DFT results

GGA-PBEsol run on monoclinic ordered Sn0.25Si0.75O2 [C2, no. 5] finished: volume = 16 Å³/atom
GGA-PBEsol run on cubic PtIn2 [Fm-3m, no. 225], 4 GPa finished: theoretical band gap = 0.0 eV
GGA-PBE run on tetragonal PbTiO3, ε_biax = -1% in the (001) plane finished: lowest optical phonon at the zone centre (negative if imaginary) = 94.94 cm⁻¹, mean electronic relative permittivity = 6.119, long-wavelength refractive index (mean over directions) = 2.474, birefringence (extraordinary less ordinary index) = -0.051 [experiment: unstrained PbTiO3 (P4mm): electronic permittivity = 7 (300 K); unstrained PbTiO3 (tetragonal, P4mm): refractive index = 2.75 (at 589 nm)]
WC run on orthorhombic LiGaSe2 [Pna21, no. 33] finished: hole mass (harmonic mean over directions) = 0.526 m_e
PET-OMat-S (machine-learned potential) run on rhombohedral TlSbS2 [R-3m, no. 166] (remark: without LO-TO splitting) finished: highest zone-center phonon = 231 cm-1
GGA-PBE run on NbS2, isolated sheet, with the lattice vectors of MoS2 finished: density of states within about 0.4 eV of the Fermi level = 0.491 states/eV per atom, highest zone-centre vibration of the computed cell = 415.1 cm⁻¹
MACE-MPA-0+D3(BJ) (machine-learned potential) run on La2Si2O7 [Fd-3m], -2.4% uniaxial strain along [001] finished: energy relative to the unstrained cell = 5.194 meV/atom, uniaxial stress, positive in tension = -6.139 GPa
LAK run on cubic perovskite CsCaBr3 [Pm-3m, no. 221] finished: volume = 37 Å³/atom
MS2 run on trigonal ScInAlN3 [P3m1, no. 156] (remark: doubtful: it includes the strain energy of another functional's geometry) finished: formation energy = -1.0 eV/atom
PBE+U run on orthorhombic Cd2NiGaO5 [Ima2, no. 46] finished: formation energy = -1.5 eV/atom
PBE+D3(BJ) run on hexagonal ordered W0.5Mo0.5SSe [P-6m2, no. 187], ε_biax = -3% in the (0001) plane finished: lattice constant a = 3.118 Å, lattice constant c = 12.55 Å, density = 7.889 g/cm³, mean distance to the nearest neighbour = 2.452 Å, shortest distance from W to its first shell of neighbours = 2.511 Å, longest distance from W to its first shell of neighbours = 2.511 Å
PET-OMat-S (machine-learned potential) run on cubic Fe3Si [Pm-3m, no. 221], with the lattice vectors of Fe3Ge (remark: without LO-TO splitting) finished: highest zone-center phonon = 306 cm-1
GGA-PBEsol run on rhombohedral Hf3Zr2O4N [R3m, no. 160] finished: density = 11.38 g/cm³, mean distance to the nearest neighbour = 2.240 Å, lattice constant a = 3.161 Å, mean distance from the O site to its 6 nearest neighbours = 2.280 Å
MACE-MPA-0 (machine-learned potential) run on monoclinic ordered Sn0.25Ge0.75Te [Cm, no. 8], ε_biax = +1.2% in the (001) plane finished: volume = 30 Å³/atom
GGA-PBE run on Na3LiBrCl3 [Ima2] finished: volume = 29 Å³/atom
r²SCAN run on trigonal TiSnS4 [P3m1, no. 156] (remark: doubtful: it includes the strain energy of another functional's geometry) finished: formation energy = -1.0 eV/atom